Simulation summary

When an N atom (in a molecule with no bond to the surface; bonded to C and N; accepting an H bond from O) of intact adsorbed 1,2,4-triazole on amorphous SiO2 with 4.1 OH per nm² (coverage 0.69 per nm²) is calculated with r²SCAN+rVV10 (remark: one small patch, and a learned potential made the glass; the surface is metastable, as it has a lower form), the N–C bond length is 1.32 Å, the bond length d(N-N) is 1.35 Å, the H···A contact length of the accepted hydrogen bond (D = O) is 1.89 Å and the height h above the top non-H atom of the adsorbate-free slab is -0.4 Å.
When the reaction RuO4 → RuO3* + O* at a full inhibitor layer of C6H6 (bound by C6H6 → C6H6*; 2.5 per nm²) on bare Ru(0001) slab (A = 1.57 nm² per cell) is calculated with rev-vdW-DF2//r²SCAN+rVV10 (remark: not checked against measurements; includes a rearrangement of the surface; the inhibitors move aside, over an unknown barrier), the ΔE_rxn (separated reactants → adsorbed products) is -4.11 eV.
We ran PBE0-D3(BJ)//ωB97X-D3(BJ) on the gas-phase ion-pair formation e⁻ + Si(OMe)3(OtBu) → Si(OMe)3⁺ + OtBu⁻ + e⁻ (remark: not checked against measurements) and found that its thermochemical threshold at 0 K is 9.64 eV.
When nitrogen substituting for oxygen in amorphous InGaZnO4 generated with a cooling rate of 270 K/ps (O site, d(O–Zn) = 1.89, 1.95, 2.10 Å and d(O–In) = 2.17 Å in the defect-free cell) is calculated with HSE06 (relaxed in HSE06) (remark: a learned potential made the glass; not checked against measurements, and a related check on crystals missed; one site in one model), the correlation energy U including structural relaxation is -0.46 eV.
When Mg2Cu (Fddd) ((111)-oriented top face, current direction [1-10], single-crystalline, specularity p = 0, setting with a < b < c) is calculated with r²SCAN + a Boltzmann size-effect model (remark: not checked against measurements; its bulk resistivity comes from a calculation that missed its lab check), the thin-film resistivity at 295 K and 5 nm thickness is 16.3 μΩ·cm, the thin-film resistivity at 295 K and 10 nm thickness is 11.9 μΩ·cm and the thin-film resistivity at 295 K and 20 nm thickness is 9.32 μΩ·cm.
When an in-plane Te divacancy in free-standing monolayer 2H-MoTe2 is calculated with HSE06 hybrid DFT (remark: such sites, shapes and spins missed their lab check), the total spin magnetisation (q = +1) is 1 μ_B and the total spin magnetisation (q = 0) is 0.0 μ_B.
We ran HSE06 hybrid DFT on Al on Hf's site next to N on O's site in monoclinic HfO2 (P21/c) (in its lowest form at each charge) (remark: the supercell may bias an open shell's anisotropy; not checked against measurements) and found that its ε(+3/+2) − E_VBM at ΔV/V = -1.5% (hydrostatic) is 1.488 eV, its ε(+3/+2) − E_VBM at ΔV/V = +1.5% (hydrostatic) is 1.600 eV, its (+3/+2) charge transition level above the VBM at -2% biaxial strain in the (001) plane is 1.585 eV, its (+3/+2) charge transition level above the VBM at +2% biaxial strain in the (001) plane is 1.536 eV, its (+3/+2) charge transition level above the VBM at -1% strain under uniaxial stress along [100] is 1.590 eV and its (+3/+2) charge transition level above the VBM at +1% strain under uniaxial stress along [100] is 1.486 eV.
When Ti(N(CH3)2)2Cl2 adsorbed on Si-terminated C54-TiSi2(111) is calculated with optB88-vdW//rev-vdW-DF2 (remark: the same calculation in rev-vdW-DF2 missed its lab check on binding energies), the harmonic Gibbs free energy of adsorption at 10 Pa and 200 °C is -0.08 eV, the harmonic Gibbs free energy of adsorption at 10 Pa and 300 °C is 0.27 eV and the harmonic Gibbs free energy of adsorption at 10 Pa and 400 °C is 0.61 eV.
When S on Si's site next to a vacancy of Si in diamond cubic Si (Fd-3m) (charge -1, spin 1/2, about Cs symmetry, nucleus: Si with 4 Si at 2.37 to 2.43 Å, 2.43 Å from the atom with the most spin, mean of 2 alike) is calculated with r²SCAN on HSE06 geometries (remark: sensitive to the k-mesh), the spin density integrated over the atom's Voronoi cell is 0.063 electrons.
We ran harmonic transition-state theory on rev-vdW-DF2 on the reaction NH* → H* + N* on Ru/Si-terminated CsCl-type RuSi(110) (remark: this method missed its lab check on barriers) and found that its log10 of the forward rate coefficient in s⁻¹ at 200 °C is 0.0, its log10 of the forward rate coefficient in s⁻¹ at 300 °C is 2.3, its log10 of the forward rate coefficient in s⁻¹ at 400 °C is 4.0 and its log10 of the reverse rate constant in s⁻¹ at 300 °C, per site at unit coverages is 6.2.
When Hf-doped SrTiO3 perovskite (1 Hf replacing Ti per 4 f.u.) (monodomain P1 phase in a (001) film, misfit strain um = +2%, pseudocubic axes a ≤ b, constant-strain conditions, T = 0 K) is calculated with r²SCAN+rVV10 with PBEsol's Born charges and ε∞ (remark: this method missed its lab check; for one orientation of the dopants; the cell is polar, so this may be a frozen ferroelectric's response; omits the quantum motion that keeps real SrTiO3 non-polar), the average static dielectric constant is 71.0, the static out-of-plane permittivity is 99.6, the static k-value in the a direction is 55.2, the static dielectric tensor component εbb is 58.3 and the static εr along c is 99.6.
We ran r²SCAN+rVV10 on an unsupported 4-cation-layer ZrO2 (110) slab cleaved from the tetragonal P42/nmc phase (indexing cell: 3.6 × 3.6 × 5.2 Å, in-plane lattice: relaxed, reference area: as cut, surfaces: bare, symmetry: fixed) (remark: not checked against measurements; keeps its phase only while its symmetry is held) and found that its mean interplanar spacing of cation planes 1 and 2 over both film surfaces, indexed from each surface inwards is 2.627 Å and its mean interplanar spacing of cation planes 2 and 3 over both film surfaces, indexed from each surface inwards is 2.591 Å.
When cadmium substituting for aluminum at the 180-degree domain wall on (10-10) in wurtzite AlN (IDB* zigzag wall, q = -1, 93 Å² of wall per defect, wall kept planar as it moves) is calculated with HSE06 on r²SCAN+rVV10 geometries (remark: not checked against measurements), the intrinsic domain-wall motion barrier (no defect) for the same wall area is 3.071 eV.
When an In atom (bonded to 6 O; 3.61 Å from the defect) at an O vacancy (charge +2; the missing O was bonded to 3 In; nearest metals In at 2.5 Å, In at 2.9 Å, In at 3.2 Å, In at 3.6 Å and In at 3.8 Å) in amorphous In2O3 is calculated with LAK on r²SCAN geometries (remark: such values missed their lab check, which had only other elements; a learned potential made the glass; includes a lasting rearrangement of the glass; the sign means little, as η is near 1), the ¹¹⁵In C_Q is -146 MHz.
When the etch reaction ZnCl2(s) + CH3CN(g) → ZnCl2(CH3CN)(g) of bulk ZnCl2 (Pna21) is calculated with r²SCAN+rVV10, the overall reaction energy per removed atom is 0.93 eV.
When CH4 adsorbate on the clean (0001) surface of titanium (not dissociated, surface concentration 0.84E14 cm-2) is calculated with r²SCAN+rVV10 (remark: the slab's magnetism is unchecked; the slab's magnetism is probably much exaggerated), the shortest non-bonded adsorbate H to surface Ti distance is 2.93 Å and the maximum change in C–H bond length upon adsorption is 0.005 Å.